r²SCAN predicts that LiClO4 [I41/amd, tetragonal] has a density of 2.50 g/cm³, an energy above competing phases of 119 meV/atom and a cohesive energy of 2.96 eV/atom. Experiment gives LiClO4 (Pnma) a density of 2.4 g/cm³.
r2SCAN+U gives RbCoO2 [C2, monoclinic] a density of 4.46 g/cm³ and an energy above competing phases of 8 meV/atom. In experiments on RbCoO2 (orthorhombic, Pbca), the density is 4.46 g/cm³ (powder, directly measured, not X-ray density).
r2SCAN+D4 predicts that Mo3B2Se9 [P-62m, hexagonal] has a density of 5.71 g/cm³ and an energy above competing phases of 45 meV/atom.
r²SCAN gives KMn3O6 [Ama2, orthorhombic] a density of 3.56 g/cm³, an energy above competing phases of 12 meV/atom and a cohesive energy of 4.83 eV/atom.
r²SCAN gives SrNi2Ga3 [P6/mmm, hexagonal] a density of 6.85 g/cm³, an energy above competing phases of 111 meV/atom, a cohesive energy of 3.66 eV/atom and a states at Fermi level of 0.68 per eV per atom.
r2SCAN+rVV10 gives ordered NaSn0.5Ge0.5Se2 [P2/m, monoclinic] a density of 4.90 g/cm³, an energy above competing phases of 76 meV/atom, a cohesive energy of 3.30 eV/atom and a states at Fermi level of 0.35 per eV per atom.
r²SCAN gives SrWN3 [P1, triclinic] a density of 7.25 g/cm³ and a cohesive energy of 5.65 eV/atom.
r2SCAN+rVV10 predicts that K2Cd3Bi4 [Cmce] has a density of 7.54 g/cm³, an energy above competing phases of 82 meV/atom, a cohesive energy of 1.99 eV/atom and a states at Fermi level of 0.52 per eV per atom.
r²SCAN gives RbKPd [P63/mmc, hexagonal] a density of 3.66 g/cm³ and a cohesive energy of 1.79 eV/atom.
r²SCAN gives CaWMoO7 [P-1, triclinic] a density of 4.79 g/cm³, an energy above competing phases of 123 meV/atom and a cohesive energy of 6.01 eV/atom.
r²SCAN gives YScGe3 [C2221, orthorhombic] a density of 5.63 g/cm³, an energy above competing phases of 42 meV/atom, a cohesive energy of 4.69 eV/atom and a states at Fermi level of 0.34 per eV per atom.
r²SCAN gives URuPtGaSi [P4/nmm, tetragonal] a density of 11.95 g/cm³, a cohesive energy of 5.86 eV/atom and a states at Fermi level of 0.622 per eV per atom.
r²SCAN predicts that ordered LiGa0.5Al0.5O2 [R3m, rhombohedral] has a density of 4.26 g/cm³, an energy above competing phases of 69 meV/atom and a cohesive energy of 5.14 eV/atom.
r²SCAN gives CuMn4Ti3O12 [P1] a density of 4.94 g/cm³, a cohesive energy of 5.73 eV/atom and a states at Fermi level of 0.191 per eV per atom.
GGA-PBE predicts that HgV2O6 [I41] has a density of 1.30 g/cm³, an energy above competing phases of 28 meV/atom and a cohesive energy of 5.17 eV/atom.
r²SCAN predicts that Hf2Ni7Si5 [I4/mmm, tetragonal] has a density of 8.63 g/cm³, a cohesive energy of 5.52 eV/atom and a states at Fermi level of 0.57 per eV per atom.
r²SCAN gives LiBiO2 [C2/c, monoclinic] a density of 6.08 g/cm³, an energy above competing phases of 55 meV/atom and a cohesive energy of 3.93 eV/atom.
GGA-PBE predicts that SrSn2 [Fd-3m, cubic] has a density of 1.91 g/cm³, an energy above competing phases of 352 meV/atom and a cohesive energy of 2.81 eV/atom.
r2SCAN+U predicts that pyrochlore FeF3 has a density of 2.69 g/cm³. In the lab, FeF3 (D0_12, R-3c) shows a density of 3.52 g/cm³.
r2SCAN+rVV10 predicts that orthorhombic CsPbBr3 [Pnma] has a density of 5.23 g/cm³, an energy above competing phases of -3 meV/atom and a cohesive energy of 3.16 eV/atom. As measured, it has a density of 4.87 g/cm³ (orthorhombic, 300 K).
r2SCAN+rVV10 predicts that Rb3As [P63/mmc, hexagonal] has a density of 3.30 g/cm³, an energy above competing phases of -76 meV/atom and a cohesive energy of 1.81 eV/atom.
GGA-PBE predicts that URh3Be2 [P6/mmm] has a density of 11.10 g/cm³, an energy above competing phases of 38 meV/atom, a cohesive energy of 5.67 eV/atom and a states at Fermi level of 1.10 per eV per atom.
r2SCAN+rVV10 gives CaBe2N2 [I4/mcm, tetragonal] a density of 2.75 g/cm³, an energy above competing phases of -91 meV/atom and a cohesive energy of 5.23 eV/atom.
r2SCAN+rVV10 predicts that TlNbO4 [I41md, tetragonal] has a density of 7.74 g/cm³, an energy above competing phases of 94 meV/atom and a cohesive energy of 5.42 eV/atom.